{"compound": "SnSi7", "space_group": "Pmm2", "system": "phosphorus-on-silicon substitution (PSi) (site 4 of 7), on 1 of 28 sublattice sites", "method": "BLYP", "remark": "doubtful: it includes the strain energy of another functional's geometry", "energy of substitution [eV]": 0.5}
{"compound": "LaIr4Se8", "space_group": "R-3m", "system": "phosphorus-on-selenium substitution (PSe) (site 1 of 2), on 1 of 16 sublattice sites", "method": "DFT (PBEsol)", "energy of substitution [eV]": 0.2}
{"compound": "V6RhPt", "space_group": "Pm-3", "system": "Ir substituting for Rh, 1 in 4", "method": "DFT (PBEsol)", "energy of substitution [eV]": -0.7}
{"compound": "KRhTe2", "space_group": "P-3m1", "system": "iridium-on-rhodium substitution (IrRh), on 1 of 9 sublattice sites", "method": "HSE06 hybrid DFT", "energy of substitution [eV]": 0.5}
{"compound": "In5GaP2Sb4", "space_group": "P1", "system": "tin-on-indium substitution (SnIn) (site 3 of 5), on 1 of 10 sublattice sites", "method": "HSE06 hybrid DFT", "energy of substitution [eV]": 0.9}
{"compound": "hexagonal lithium peroxide", "space_group": "P63/mmc", "system": "lead-on-lithium substitution (PbLi) (site 1 of 2), on 1 of 36 sublattice sites", "method": "r2SCAN meta-GGA", "energy of substitution [eV]": 5.8}
{"compound": "In5Ga3Se8", "space_group": "Pm", "system": "I substituting for Se (site 8 of 8), 1 in 16", "method": "SOGGA11", "remark": "doubtful: it includes the strain energy of another functional's geometry", "energy of substitution [eV]": 1.6}
{"compound": "Al5As3Sb2", "space_group": "Cm", "system": "tellurium-on-arsenic substitution (TeAs) (site 1 of 2), on 1 of 15 sublattice sites", "method": "LAK", "remark": "doubtful: it includes the strain energy of another functional's geometry", "energy of substitution [eV]": 1.5}
{"compound": "Zr3NiCu2Al3", "space_group": "P31m", "system": "zinc-on-copper substitution (ZnCu), on 1 of 6 sublattice sites", "method": "HSE06 hybrid DFT", "energy of substitution [eV]": -0.2}
{"compound": "CdGa4P4S", "space_group": "Cm", "system": "Hg substituting for Ga (site 2 of 4), 1 in 12", "method": "HSE06 hybrid DFT", "remark": "doubtful: it includes the strain energy of another functional's geometry", "energy of substitution [eV]": 2.4}
{"compound": "Ag2CdGeS4", "space_group": "Pmn21", "system": "Si substituting for Ge, 1 in 4", "method": "r2SCAN+D3(BJ)-ATM", "energy of substitution [eV]": -1.1}
{"compound": "HfTi3C2N2", "space_group": "P4/mmm", "system": "ruthenium-on-titanium substitution (RuTi) (next to 4 C and 2 N), on 1 of 12 sublattice sites", "method": "SevenNet-l3i5 (machine-learned potential)", "energy of substitution [eV]": 4.0}